Simulation summary

FrTbZnSe3 (Cmcm) was studied in r2SCAN+rVV10 shifted to the HSE06 gap, where its long-wavelength index of refraction equals 2.31, its high-frequency dielectric constant ε∞ equals 5.34, its index of refraction n for 589 nm light equals 2.44, its optical birefringence (λ → ∞) equals 0.109, its birefringence value (Δn) at λ = 589 nm equals 0.140 and its νd equals 13. Within DFT-r2SCAN, V2InC (R-3m) is found to have a density of electronic states at εF of 0.55 per eV per atom. Within DFT-r2SCAN, Sr2Pd4Sn3Sb (P-4m2) is found to have a worst-axis ρ0λ of 54.4 ×10⁻¹⁶ Ω m². SrAgGa3 (I-4m2) was studied in DFT-r2SCAN, where its ε2 at 0.5 eV excluding the intraband (Drude) term equals 41, its ε2 at 0.75 eV excluding the intraband (Drude) term equals 28, its ε2 at 1 eV excluding the intraband (Drude) term equals 16, its ε2 at 1.25 eV excluding the intraband (Drude) term equals 13, its ε2 at 1.5 eV excluding the intraband (Drude) term equals 14 and its ε2 at 2 eV excluding the intraband (Drude) term equals 24. Sc3Ni2In (P4/mmm) was studied in DFT-r2SCAN, where its ε2 at 3 eV excluding the intraband (Drude) term equals 14 and its ε2 at 5 eV excluding the intraband (Drude) term equals 9.9. NaNp2Cl8 (C2/m) was studied in r2SCAN+U, where its shortest Np–Cl bond length equals 2.58 angstrom and its shortest Na–Cl bond length equals 2.67 angstrom. Within DFT-r2SCAN, Nb2VMo3 (P4/mmm) is found to have a reflectance at a wavelength of 450 nm of 58 %, a reflectance at a wavelength of 550 nm of 59 %, a reflectance at a wavelength of 633 nm of 57 % and a reflectance at a wavelength of 650 nm of 58 %. ZrTiZnN (Cmcm) was studied in DFT-r2SCAN, where its mean atomic volume equals 13.9 Å³/atom. BaMo(BO3)2 (P-1) was studied in r2SCAN+U, where its magnetic moment per atom equals 0.00 μB per atom. Pd2AuIn (Pmma) was studied in DFT-r2SCAN, where its avg. Bader charge (Pd) equals -0.25 e, its avg. Bader charge (Au) equals -0.28 e and its avg. Bader charge (In) equals 0.78 e. Cs2GeS3 (C2/m) was studied in r2SCAN+rVV10, where its avg. Bader charge (Cs) equals 0.82 e, its avg. Bader charge (Ge) equals 1.41 e and its avg. Bader charge (S) equals -1.02 e. Within DFT-r2SCAN, TlV2S4 (Imm2) is found to have a density of states effective mass for electrons of 3.4 m_0, an electron effective density of states (Nc) at 300 K of 1.6e+20 per cm³, a splitting between the lowest CB and the next like-spin CB of 0.09 eV, an effective mass of a hole (m*h) of 2.9 m_0, a valence band DOS mass of 3.3 m_0 and a VB effective density of states at 300 K of 1.5e+20 per cm³. NiS6F2 (C2/m) was studied in r2SCAN+rVV10, where its average Bader volume of Ni equals 10.5 Å^3, its average Bader volume of S equals 19.5 Å^3 and its average Bader volume of F equals 14.0 Å^3. Within DFT-r2SCAN, PbCuF6 (P-1) is found to have a magnetic moment per atom of 0.12 μB per atom. Ti2AgC (R-3m) was studied in DFT-r2SCAN, where its reflectance dip wavelength equals 430 nm and its minimum reflectance of the dip equals 32 %. Sr5W3O14 (Cc) was studied in DFT-r2SCAN, where its r2SCAN gap without SOC equals 2.84 eV. Within r2SCAN+U, Na2CeCrF8 (P-1) is found to have an electron effective mass along an axis tilted 5 degrees from [10−1] of 1.5 m_0 and an electron mass 18° off the a-axis of 17 m_0. Mn2NiPtSb2 (R3m) was studied in DFT-r2SCAN, where its volume dependence of the magnetic moment, ∂ln m/∂ln V equals 0.30 and its bulk modulus B equals 113 GPa. Within DFT-r2SCAN, HfPd5Sn (P4/mmm) is found to have a mean atomic volume of 17.2 Å³/atom. MgAuAl2 (Cmcm) was studied in DFT-r2SCAN, where its C11 equals 157 GPa, its C12 equals 48.7 GPa, its C13 equals 87.6 GPa, its C22 equals 175 GPa, its C23 equals 62.6 GPa and its C33 equals 132 GPa. Ca3AuZn2 (P4/mmm) was studied in DFT-r2SCAN, where its C11 equals 62.8 GPa, its C12 equals 33.6 GPa, its C13 equals 31.3 GPa, its C33 equals 61.1 GPa, its C44 equals 26.7 GPa and its C66 equals 28.7 GPa. Within r2SCAN+rVV10, PdAuBi6 (R-3) is found to have a reflectance at a wavelength of 450 nm of 72 %, a reflectance at a wavelength of 550 nm of 74 %, a reflectance at a wavelength of 633 nm of 74 % and a reflectance at a wavelength of 650 nm of 74 %. Ba2ZnGa3Al4 (P-4m2) was studied in DFT-r2SCAN, where its density of electronic states at εF equals 0.24 per eV per atom. Within DFT-r2SCAN, Sc4ZrCo5 (P4/mmm) is found to have a modulus of elasticity in shear of 67.4 GPa, an E-modulus of 167 GPa, a Poisson's ratio of 0.24, a mass density of 5.98 g/cc, a bulk modulus B of 107 GPa and an A^U of 0.04.